ordered GaP0.25As0.25Sb0.5 (space group Amm2), P = 0.5 GPa by hybrid DFT (HSE06) => lattice constant a 4.122 Å, b-axis lattice constant 8.246 Å, c lattice constant 11.70 Å, theoretical density 5.247 g/cm3, average nearest-neighbor distance ⟨d_NN⟩ 2.478 Å, shortest Ga nearest-neighbour distance 2.419 Å